## GaAl2PSb2 [#44]
r²SCAN results
ΔEf: -0.34 eV atom⁻¹

## SnGeSe4, 2D form
EV93 results
ionisation energy: 5.56 eV

## CaRh2GaGe [#107], neutral Rh on the Ge site, 25-atom simulation cell, with respect to the elemental phases
r²SCAN results
formation energy: 2.15 eV

## RhAsS [Pca21], (010) surface, 5.8 Å film
HSE results
surface energy: 1.47 J/m²

## Sc2FeRuCo4C2 [#139]
r²SCAN results
mass per unit volume: 7.252 g cm⁻³
mean nearest-neighbour distance: 2.087 Å
unit-cell edge length a: 5.427 Å
c-axis lattice parameter: 7.877 Å
average nearest-neighbor distance around Ru (CN = 2): 2.024 Å
average nearest-neighbor distance around Fe (CN = 2): 1.914 Å

## Co2CuAgAl4 [#21]
DFT-LDA results
electronic density of states near the Fermi level (within about 0.4 eV): 0.162 states/eV per atom

## SrSnS2(0 1 0) surface [#11], 4.1 Å thick
GGA-PBEsol results
ionisation energy: 4.48 eV

## RbCrCl3 [#15]
r²SCAN results
remark: not the ground state
maximum atom-resolved spin moment: 3.578 μ_B

## Mg7InSn2 [I4/mmm], (100) surface, 7.2 Å film
MS-B86bl results
electron work function: 3.84 eV

## Rb2ZrBr6 [#87]
r²SCAN results
calculated largest eigenvalue gap in the neighborhood of the Fermi level: 3.154 eV
calculated E_LUMO − E_HOMO: 3.154 eV

## Nb7Mo(1 0 0) surface [#139], 9.2 Å thick
r²SCAN+D3(BJ)-ATM results
surface energy: 2.56 J/m²

## KIrS2 [R3m], Sb substituting for S (site 1 of 2), 1 in 14
MACE-MPA-0 (machine-learned potential) results
substitution energy: 1.63 eV

## W2Rh3Zn [P4/mmm], neutral W-on-Zn antisite, 24-atom cell, from the pure elements
SOGGA results
remark: doubtful: it includes the strain energy of another functional's geometry
formation energy: 1.15 eV

## MnPd5Si [#123], neutral Pd monovacancy (11-fold site), 28-atom supercell
r²SCAN results
electronic density of states near the Fermi level (within about 0.4 eV): 0.344 states/eV per atom
spin polarization P close to the Fermi level: 8.76 %
net μ_spin per cell: 17.43 μ_B
maximum atom-resolved spin moment: 4.303 μ_B

## In7PAsSb5 [#1], neutral In monovacancy (site 2 of 7), 28-atom supercell
DFT-LDA results
calculated E_LUMO − E_HOMO: 0.000 eV

## Ti2Co3Al3 [#99], neutral Co monovacancy (next to 2 Al, 6 Co and 4 Ti), 32-atom simulation cell, with respect to the elemental phases
HSE results
remark: doubtful: it includes the strain energy of another functional's geometry
formation energy: 0.60 eV

## Zr2Pd9Ga [#123], substitutional Hf impurity at the Zr site, 1 out of 4
optB88-vdW results
remark: doubtful: it includes the strain energy of another functional's geometry
substitution energy: -0.28 eV

## Zn2InMg [#2]
HSE results
electronic density of states near the Fermi level (within about 0.4 eV): 0.289 states/eV per atom

## Mn3Pt2Ni5 [Pmmm]
GGA-PBEsol results
remark: without LO-TO splitting
highest-frequency Γ mode without LO–TO splitting: 291 cm-1

## Rb3AuSn4(1 0 0) surface [#59], 14.1 Å thick
DFT-LDA results
electron affinity (EA): 2.40 eV

## MgTi2Pd4Zn [#166], neutral Mg monovacancy, 32-atom supercell
r²SCAN results
average outward relaxation of the first-neighbor shell around the defect: -0.073 Å
max. displacement of host atoms: 0.085 Å

## Cs2Tl3Br5 [#12], substitutional Pb impurity at the Tl site (6-fold site), 1 out of 9
r²SCAN results
calculated largest eigenvalue gap in the neighborhood of the Fermi level: 2.890 eV
calculated E_LUMO − E_HOMO: 0.000 eV

## IrNi2Zn4 [#139], substitutional Ru impurity at the Ir site, 1 out of 4
BEEF-vdW results
substitution energy: 0.62 eV

## TlHBr2(1 0 0) surface [#140], 3.7 Å thick
r²SCAN results
electron affinity (EA): 3.17 eV